We ran GGA-PBE on SnGeSi₂O₈ (Pmmm, #47) and found that its hole effective mass mh* harmonically averaged over directions is 1.484 m_e.
When Ba₂ZrPbO₆ (P4/mmm, #123) ((110) biaxial strain, ε∥ = +1%, ε⊥ = 0) is calculated with vdW-DF-C09 (remark: doubtful), the hole effective mass mh* harmonically averaged over directions is 1.188 m_e.
We ran GGA-PBE on BiSbSe₃ (Cc, #9) ((100) in-plane biaxial strain of +2%) and found that its hole effective mass mh* harmonically averaged over directions is 0.755 m_e, its strain energy Es is 2.549 meV per atom and its ⟨σ∥⟩ (tension positive) is 0.651 GPa.
When BiGaO₃ (P6₃/mmc, #194) is calculated with mBJ, the hole effective mass mh* harmonically averaged over directions is 1.469 m_e.
We ran GGA-PBEsol on a two-dimensional (2D) nanosheet of InCr₃O₄Cl₄ (-0.75% equibiaxial in-plane strain) and found that its hole effective mass mh* harmonically averaged over directions is 0.787 m_e, its largest single-site spin moment (m_max) is 2.843 μ_B, its strain energy Es is 1.409 meV per atom and its average in-plane stress (tensile positive) is -1.226 N/m.
When a two-dimensional (2D) nanosheet of GaSe (+1.5% uniaxial strain along the shortest lattice vector) is calculated with LDA (remark: doubtful), the hole effective mass mh* harmonically averaged over directions is 2.858 m_e.
We ran rev-vdW-DF2 on Ge₈SSe₃Te₄ (Pm, #6) (+2.4% uniaxial deformation along [010], cell otherwise fixed) and found that its hole effective mass mh* harmonically averaged over directions is 0.358 m_e, its strain energy Es is 3.481 meV per atom and its σ_uniaxial (tensile > 0) is 1.779 GPa.
When InB2AlP4 (Amm2) (+2% uniaxial strain along [001], other dimensions held) is calculated with GGA-PBEsol (remark: doubtful: the gap is so narrow that the bands may be inverted), the hole effective mass mh* harmonically averaged over directions is 0.266 m_e.
We ran PBE+D3(BJ) on a two-dimensional (2D) nanosheet of InSe and found that its hole effective mass mh* harmonically averaged over directions is 4.772 m_e.
When a two-dimensional (2D) nanosheet of Bi₄S₃Te₃ is calculated with GGA-PBEsol (remark: doubtful), the hole effective mass mh* harmonically averaged over directions is 0.742 m_e.
When ZrCl₄ (P2/c, #13) (under 8 GPa) is calculated with PBE+D3(BJ) (remark: doubtful), the hole effective mass mh* harmonically averaged over directions is 1.094 m_e.
We ran GGA-PBEsol on GeSiO₄ (P2₁, #4) ((001) biaxial strain, ε∥ = +1.6%, ε⊥ = 0) (remark: doubtful) and found that its hole effective mass mh* harmonically averaged over directions is 2.801 m_e.
When β-tridymite SiO2 (P63/mmc) (+2% biaxial strain in the (0001) plane) is calculated with GGA-PBEsol (remark: doubtful), the hole effective mass mh* harmonically averaged over directions is 1.500 m_e and the strain energy Es is 11.48 meV per atom.
We ran AM05 on NaCl-type RbBr and found that its hole effective mass mh* harmonically averaged over directions is 1.583 m_e.
When HfSSe (P3m1, #156) ((0001) in-plane biaxial strain of -1.5%) is calculated with r²SCAN+D3(BJ), the hole effective mass mh* harmonically averaged over directions is 0.271 m_e, the strain energy Es is 5.917 meV per atom and the ⟨σ∥⟩ (tension positive) is -2.639 GPa.
When Sc5InN6 (P2/m) (+1.6% biaxial strain in the (001) plane) is calculated with GGA-PBEsol, the hole effective mass mh* harmonically averaged over directions is 0.423 m_e, the strain energy Es is 8.133 meV per atom and the ⟨σ∥⟩ (tension positive) is 7.171 GPa.
We ran WC on cubic CsSnBr₃ (Pm-3m, #221) (ε_[110] = -2%, uniaxial) and found that its hole effective mass mh* harmonically averaged over directions is 0.057 m_e.
When tetragonal BiOCl (P4/nmm) is calculated with LDA, the hole effective mass mh* harmonically averaged over directions is 1.138 m_e.
We ran GLLB-SC on YAlO3 (Imma) (-1.5% uniaxial strain along [100]) (remark: doubtful) and found that its hole effective mass mh* harmonically averaged over directions is 1.054 m_e.
When Pb2ZrSnO6 (Amm2) (-1% biaxial strain in the (001) plane) is calculated with GGA-PBE, the hole effective mass mh* harmonically averaged over directions is 0.631 m_e.
When Cu₂Al₂S₃Se (C2, #5) is calculated with PBE+D4, the hole effective mass mh* harmonically averaged over directions is 0.564 m_e.
When Sr₂PbTiO₆ (Amm2, #38) is calculated with LDA (remark: doubtful), the hole effective mass mh* harmonically averaged over directions is 0.951 m_e.
When CsCl-type CsAu (Pm-3m) (-2.4% uniaxial strain along [001]) is calculated with GGA-PBE, the hole effective mass mh* harmonically averaged over directions is 0.222 m_e, the strain energy Es is 1.204 meV per atom and the σ_uniaxial (tensile > 0) is -0.381 GPa.
We ran rev-vdW-DF2 on CsKGe₂Br₆ (Pm, #6) (-3% uniaxial deformation along [100], cell otherwise fixed) (remark: doubtful) and found that its hole effective mass mh* harmonically averaged over directions is 2.138 m_e.
We ran GGA-PBEsol on GeSi₅N₈ (Pm, #6) ((001) biaxial strain, ε∥ = +3%, ε⊥ = 0) and found that its hole effective mass mh* harmonically averaged over directions is 1.060 m_e, its strain energy Es is 31.15 meV per atom and its ⟨σ∥⟩ (tension positive) is 14.73 GPa.
When h-BN (ε_[0001] = +3%, uniaxial) is calculated with rev-vdW-DF2 (remark: doubtful), the hole effective mass mh* harmonically averaged over directions is 1.035 m_e.
When Mg2TiSiO6 (R3) is calculated with GGA-PBE, the hole effective mass mh* harmonically averaged over directions is 1.690 m_e.
When Ba₂AlTaO₆ (P4/mmm, #123) (using the Sr₂AlTaO₆ cell parameters) is calculated with GGA-PBE (remark: doubtful), the hole effective mass mh* harmonically averaged over directions is 1.503 m_e.
When Al4S3Se3 (P2/m) (-0.75% uniaxial strain along [100]) is calculated with PBE+D3(BJ) (remark: doubtful), the hole effective mass mh* harmonically averaged over directions is 0.576 m_e.
We ran r²SCAN on K3Bi (Fm-3m) (at 2 GPa) (remark: doubtful) and found that its hole effective mass mh* harmonically averaged over directions is 0.488 m_e.
We ran GGA-PBEsol on ScCu2AlO4 (C2/m) (+1% biaxial strain in the (001) plane) (remark: doubtful) and found that its hole effective mass mh* harmonically averaged over directions is 5.023 m_e.
We ran GGA-PBE on SnSiO₄ (F-43m, #216) (remark: doubtful) and found that its hole effective mass mh* harmonically averaged over directions is 2.554 m_e.